Calculated properties

With r2SCAN+rVV10, we obtain for Cd₂Se₄Sn [I4̄, No. 82] a ρ of 5.55 g/cm3, a formation energy with respect to competing phases of 13 meV/atom and an atomization energy per atom of 3.01 eV per atom.

As measured, Al2Th (AlB2 type, P6/mmm) has a density of 6.85 g/cm³ (powder, X-ray density). With DFT (r2SCAN), we obtain for Al₂Th [Fd3̄m, No. 227] a ρ of 7.32 g/cm3, a formation energy with respect to competing phases of 61 meV/atom, an atomization energy per atom of 4.82 eV per atom and a DOS at EF of 0.88 per eV per atom.

Calculations on AuTe₄Y₅ [I4/m, No. 87] with r2SCAN+rVV10 yield a ρ of 6.67 g/cm3, a formation energy with respect to competing phases of 21 meV/atom, an atomization energy per atom of 4.99 eV per atom and a DOS at EF of 0.29 per eV per atom.

With DFT (r2SCAN), we obtain for Fe₆Ge₂Si [P6̄2m, No. 189] a ρ of 7.72 g/cm3, a formation energy with respect to competing phases of 53 meV/atom, an atomization energy per atom of 4.57 eV per atom and a DOS at EF of 0.33 per eV per atom.

Calculations on LiBa2Ir [R3m] with r2SCAN+rVV10 yield a ρ of 5.68 g/cm3, a formation energy with respect to competing phases of 81 meV/atom, an atomization energy per atom of 3.53 eV per atom and a DOS at EF of 0.39 per eV per atom.

Calculations on MnO₁₀Pa₄ [I4/m, No. 87] with r2SCAN+U yield a ρ of 9.69 g/cm3, a formation energy with respect to competing phases of -20 meV/atom and a DOS at EF of 0.39 per eV per atom.

Calculations on H₃NiO₇STb [Pnma, No. 62] with r2SCAN+U yield a ρ of 4.65 g/cm3 and a formation energy with respect to competing phases of -17 meV/atom.

Calculations on Cu₄HfTe₄ [I4̄2m, No. 121] with r2SCAN+rVV10 yield a ρ of 7.18 g/cm3, a formation energy with respect to competing phases of 51 meV/atom and an atomization energy per atom of 4.02 eV per atom.

With DFT (r2SCAN), we obtain for HScSn [Pnma, No. 62] a ρ of 5.34 g/cm3, a formation energy with respect to competing phases of 159 meV/atom, an atomization energy per atom of 3.66 eV per atom and a DOS at EF of 0.25 per eV per atom.

Calculations on Mg₃RhY [Cmcm, No. 63] with DFT (r2SCAN) yield a ρ of 3.35 g/cm3, a formation energy with respect to competing phases of 240 meV/atom, an atomization energy per atom of 3.10 eV per atom and a DOS at EF of 0.58 per eV per atom.

Calculations on HgZnO2 [R-3m] with DFT (r2SCAN) yield a ρ of 9.20 g/cm3, a formation energy with respect to competing phases of 58 meV/atom and an atomization energy per atom of 2.87 eV per atom.

With DFT (r2SCAN), we obtain for Mg₂O₃V [I4/mmm, No. 139] a ρ of 4.29 g/cm3, a formation energy with respect to competing phases of 29 meV/atom and an atomization energy per atom of 5.48 eV per atom.

With r2SCAN+U, we obtain for Gd₇O₂₆Ti₈ [P1, No. 1] a ρ of 5.90 g/cm3 and a formation energy with respect to competing phases of 74 meV/atom.

With DFT (r2SCAN), we obtain for CoTi4S8 [C2/m] a ρ of 3.66 g/cm3, a formation energy with respect to competing phases of -5 meV/atom, an atomization energy per atom of 5.04 eV per atom and a DOS at EF of 0.30 per eV per atom.

When IrSi (Pnma) is measured, the density is 13.065 g/cm³ (X-ray). Calculations on MnP-type IrSi [Pnma] with DFT (PBEsol) yield a ρ of 13.07 g/cm3, a formation energy with respect to competing phases of -36 meV/atom and a DOS at EF of 0.37 per eV per atom.

As measured, Ga2Te4Zn (I-4) has a density of 5.67 g/cm³ (defect chalcopyrite, structure type marked uncertain). Calculations on defect chalcopyrite Ga₂Te₄Zn [I4̄, No. 82] with r2SCAN+rVV10 yield a ρ of 5.64 g/cm3, a formation energy with respect to competing phases of -17 meV/atom and an atomization energy per atom of 2.98 eV per atom.

With DFT (r2SCAN), we obtain for Cu4MnTe4 [I-42m] a ρ of 6.48 g/cm3, a formation energy with respect to competing phases of 18 meV/atom, an atomization energy per atom of 3.28 eV per atom and a DOS at EF of 0.47 per eV per atom.

With r2SCAN+U, we obtain for scheelite-type CeMo₂NaO₈ [I4̄, No. 82] a ρ of 4.93 g/cm3 and a formation energy with respect to competing phases of -27 meV/atom.

Calculations on Nb₃Se₄ [P6₃/m, No. 176] with DFT (LDA) yield a ρ of 6.81 g/cm3, a formation energy with respect to competing phases of -44 meV/atom and a DOS at EF of 0.47 per eV per atom.

With DFT (r2SCAN), we obtain for Ga₃La₂Pt₄ [Cmce, No. 64] a ρ of 12.23 g/cm3, a formation energy with respect to competing phases of 46 meV/atom, an atomization energy per atom of 5.39 eV per atom and a DOS at EF of 0.50 per eV per atom.

With DFT (r2SCAN), we obtain for C₄MoNTi₄ [R3̄m, No. 166] a ρ of 5.79 g/cm3, a formation energy with respect to competing phases of 57 meV/atom, an atomization energy per atom of 6.96 eV per atom and a DOS at EF of 0.34 per eV per atom.

Calculations on shandite-type In₂Rh₃S₂ with r2SCAN+rVV10 yield a ρ of 8.12 g/cm3, a formation energy with respect to competing phases of -30 meV/atom, an atomization energy per atom of 4.73 eV per atom and a DOS at EF of 0.45 per eV per atom.

With r2SCAN+U, we obtain for AsCsNiO₄ [R3̄, No. 148] a ρ of 4.75 g/cm3 and a formation energy with respect to competing phases of -29 meV/atom.

Calculations on delafossite CoPdO2 [R-3m] with DFT (r2SCAN) yield a ρ of 8.01 g/cm3, a formation energy with respect to competing phases of -79 meV/atom, an atomization energy per atom of 4.70 eV per atom and a DOS at EF of 0.12 per eV per atom.

Calculations on As₃Ge₂Si [P3̄m1, No. 164] with r2SCAN+rVV10 yield a ρ of 5.91 g/cm3, a formation energy with respect to competing phases of 203 meV/atom, an atomization energy per atom of 3.56 eV per atom and a DOS at EF of 0.28 per eV per atom.

With DFT (r2SCAN), we obtain for CCeMo₂Si₂ [P4/mmm, No. 123] a ρ of 6.97 g/cm3, a formation energy with respect to competing phases of -63 meV/atom, an atomization energy per atom of 5.90 eV per atom and a DOS at EF of 0.48 per eV per atom.

Calculations on Na2AuBi [Cmcm] with DFT (r2SCAN) yield a ρ of 7.02 g/cm3, a formation energy with respect to competing phases of -34 meV/atom and an atomization energy per atom of 2.42 eV per atom.

With DFT (r2SCAN), we obtain for BaCa₆Mg₆ [Immm, No. 71] a ρ of 1.95 g/cm3, a formation energy with respect to competing phases of 48 meV/atom, an atomization energy per atom of 1.96 eV per atom and a DOS at EF of 0.90 per eV per atom.

With DFT (r2SCAN), we obtain for Al₃Ir [P6₃/mmc, No. 194] a ρ of 7.42 g/cm3, a formation energy with respect to competing phases of -15 meV/atom, an atomization energy per atom of 5.22 eV per atom and a DOS at EF of 0.22 per eV per atom.

With DFT (r2SCAN), we obtain for KPb₄Pt [Immm, No. 71] a ρ of 8.36 g/cm3, a formation energy with respect to competing phases of 14 meV/atom, an atomization energy per atom of 3.22 eV per atom and a DOS at EF of 0.32 per eV per atom.

Calculations on PdPrSn [P6̄2m, No. 189] with DFT (r2SCAN) yield a ρ of 8.64 g/cm3, a formation energy with respect to competing phases of -39 meV/atom and a DOS at EF of 0.31 per eV per atom.

With r2SCAN+rVV10, we obtain for HgPd₂Te₃ [P3̄m1, No. 164] a ρ of 9.01 g/cm3, a formation energy with respect to competing phases of -30 meV/atom, an atomization energy per atom of 3.20 eV per atom and a DOS at EF of 0.22 per eV per atom.